Calculated properties

crystal  case  theory  remark  result
Ge(001) contacted by HfH2  -  r²SCAN with HSE06 band edges  this method failed its lab check  electron barrier 0.44 eV; hole barrier 0.21 eV
Hf impurity at the Ti site of the TiSi(101)/Si(001) heterointerface  areal density 1.69 × 10¹⁴ cm⁻²  r2SCAN  an idealized interface; this method failed its lab check  electron barrier 0.43 eV; hole barrier 0.35 eV
AlGaN2(10-10) contacted by C49-TiSi2  -  r²SCAN with HSE06 band edges  this method failed its lab check  electron barrier 1.29 eV; hole barrier 2.89 eV
NiSi2 on Si(001), with segregated Cl  -  r²SCAN with HSE06 band edges  this method failed its lab check  electron barrier 0.44 eV; hole barrier 0.68 eV
Er3Si5(11-21)/Si(001) contact with C dopant atoms on interfacial Si sites  areal density 1.69 × 10¹⁴ cm⁻²  HSE06  another sort of site lies lower; a nearly equal site gives another shift; an idealized interface; the same calculation in r2SCAN failed its lab check  electron barrier 0.64 eV; hole barrier 0.51 eV
CdS(000-1) contacted by TiGe2  -  r²SCAN with HSE06 band edges  this method failed a lab check: a barrier's change between two contacts on one III–V crystal; this method failed a lab check: a barrier's change between two nitrides or other such compounds on Si or Ge  electron barrier 0.08 eV; hole barrier 2.08 eV
WSi2(110)/Si(111) contact with Sb dopant atoms on interfacial Si sites  areal density 1.95 × 10¹⁴ cm⁻²  r2SCAN  a nearly equal site gives another shift; the Fermi level reaches a band edge; an idealized interface; this method failed its lab check  electron barrier 0.03 eV; hole barrier 0.75 eV
pyrite-type PdAs2(100) on tetragonal Si3Ge(210) [diamond structure (310)]  -  r²SCAN+rVV10 with HSE06 band edges  this method failed a lab check: a barrier's change between two metals on one substrate  electron barrier 0.54 eV; hole barrier 0.28 eV
cubic VN(100) on tetragonal Ag4SiO4(111)  -  r²SCAN+rVV10 with HSE06 band edges  this method failed a lab check: a barrier's change between two metals on one substrate  electron barrier 0.71 eV; hole barrier 1.09 eV
ScCo on AlGaN2(0001)  -  r²SCAN with HSE06 band edges  this method failed its lab check  electron barrier 0.47 eV; hole barrier 3.72 eV
ScCu2Ga on InAlP2(001)  -  r²SCAN with HSE06 band edges  this method failed its lab check  electron barrier 0.96 eV; hole barrier 1.27 eV
CeO2(110) covered by Pt(111)  -  r²SCAN+rVV10 with HSE06 band edges  -  electron barrier 1.21 eV
ZrZn2 on SiGe(110)  -  r²SCAN with HSE06 band edges  this method failed its lab check  electron barrier 0.55 eV; hole barrier 0.48 eV
Fm-3m ThGe(100) on Pn-3m Ag2O(100)  -  r²SCAN+rVV10 with HSE06 band edges  this method failed a lab check: a barrier's change between two metals on one substrate  electron barrier 0.03 eV; hole barrier 1.00 eV
orthorhombic AuSn4(010) on cubic CdTe(100)  -  r²SCAN+rVV10 with HSE06 band edges  this method failed a lab check: a barrier's change between two metals on one substrate  electron barrier 0.49 eV; hole barrier 0.81 eV
CdTe(001) contacted by CuTe  -  r²SCAN with HSE06 band edges  this method failed its lab check  electron barrier 0.63 eV; hole barrier 0.61 eV
CsCl-type PrCd(111) on hexagonal SrIn2P2(0001)  -  r²SCAN+rVV10 with HSE06 band edges  this method failed a lab check: a barrier's change between two metals on one substrate; 4f levels left out  electron barrier 0.80 eV; hole barrier 0.20 eV
cubic TmAu(100) on tetragonal BaCu2O2(001)  -  r²SCAN+rVV10 with HSE06 band edges  this method failed a lab check: a barrier's change between two metals on one substrate; 4f levels left out  electron barrier 0.30 eV; hole barrier 2.29 eV
cubic TiW(100) [bcc (100)] on hexagonal AlN(10-10)  -  r²SCAN+rVV10 with HSE06 band edges  this method failed a lab check: a barrier's change between two metals on one substrate  electron barrier 2.01 eV; hole barrier 3.63 eV
hexagonal ZrNi3(0001) on TiO2(101) [P42/mnm]  -  r²SCAN+rVV10 with HSE06 band edges  this method failed a lab check: a barrier's change between two metals on one substrate  electron barrier 0.43 eV; hole barrier 2.94 eV
Pr0.9Sc0.1O1.5/GaN  -  r²SCAN with hybrid band edges  a learned potential made the glass; this method failed a lab check: barrier for electrons; 4f levels left out  electron barrier 1.45 eV
tetragonal NbPd3(112) on monoclinic HfS3(001)  -  r²SCAN+rVV10 with HSE06 band edges  this method failed a lab check: a barrier's change between two metals on one substrate  electron barrier 0.31 eV; hole barrier 1.62 eV
ML WSSe (Se side down)/Ru(0001) interface  -  r²SCAN+rVV10 with HSE06 band edges  this method failed a lab check: a barrier's change between two contacts, against spectra  electron barrier 0.986 eV; hole barrier 0.944 eV
TaS2 on 3C-SiC(001)  -  r²SCAN with HSE06 band edges  this method failed its lab check  electron barrier -0.14 eV; hole barrier 2.36 eV